{"compound": "MnCoCaGe2(100)", "space_group": "I-4m2, tetragonal", "system": "film 7.9 angstroms in thickness", "method": "DFT-HSE06", "DOS near EF (about ±0.2 eV) [states/eV per atom]": 0.227, "degree of spin polarisation around EF [%]": 64.69, "largest local magnetic moment (spin contribution) [Bohr magnetons]": 3.905}
{"compound": "CuAg8", "space_group": "R-3, rhombohedral", "method": "DFT (LDA)", "DOS near EF (about ±0.2 eV) [states/eV per atom]": 0.283}
{"compound": "Au2K2Cs(100)", "space_group": "Cmc2_1, orthorhombic", "system": "film 10.3 angstroms in thickness", "method": "DFT-r2SCAN", "DOS near EF (about ±0.2 eV) [states/eV per atom]": 0.508}
{"compound": "Sb5Se5S2(100)", "space_group": "C2/m, monoclinic", "system": "film 13.1 angstroms in thickness", "method": "DFT-HSE06", "DOS near EF (about ±0.2 eV) [states/eV per atom]": 0.160}
{"compound": "Mg3AuZn2", "space_group": "P4/mmm", "system": "(110) surface, 4.7 Å film", "method": "DFT-r2SCAN", "remark": "doubtful", "DOS near EF (about ±0.2 eV) [states/eV per atom]": 0.380}
{"compound": "Cu2CaGe(10-10)", "space_group": "P6_3/mmc, hexagonal", "system": "film 10.7 angstroms in thickness", "method": "DFT-PBEsol", "remark": "doubtful", "DOS near EF (about ±0.2 eV) [states/eV per atom]": 0.481}
{"compound": "PdRuSc2(110)", "space_group": "P4/mmm, tetragonal", "system": "film 9.1 angstroms in thickness", "method": "v2-sregTM", "DOS near EF (about ±0.2 eV) [states/eV per atom]": 0.663}
{"compound": "Ta2HfGe2(100)", "space_group": "P4/mbm, tetragonal", "system": "film 3.5 angstroms in thickness", "method": "DFT (LDA)", "DOS near EF (about ±0.2 eV) [states/eV per atom]": 1.206}
{"compound": "Cu4Mo", "space_group": "I4/mmm, tetragonal", "method": "DFT-r2SCAN", "DOS near EF (about ±0.2 eV) [states/eV per atom]": 0.401}
{"compound": "Sc3Ru2Al", "space_group": "P4/mmm", "system": "(101) surface, 12.3 Å film", "method": "DFT-r2SCAN", "DOS near EF (about ±0.2 eV) [states/eV per atom]": 0.625}
{"compound": "Ru2Co3", "system": "(100) film, about 11 Å thick ({211} on the underlying cubic axes), with Fe for the outermost Ru", "method": "DFT-HSE06", "DOS near EF (about ±0.2 eV) [states/eV per atom]": 0.378, "degree of spin polarisation around EF [%]": -21.59, "largest local magnetic moment (spin contribution) [Bohr magnetons]": 3.315}
{"compound": "PtSr2I", "system": "thin (010)-oriented layer, ~9 Å thick, indexed on the ordered crystal's axes", "method": "SOGGA", "DOS near EF (about ±0.2 eV) [states/eV per atom]": 0.456}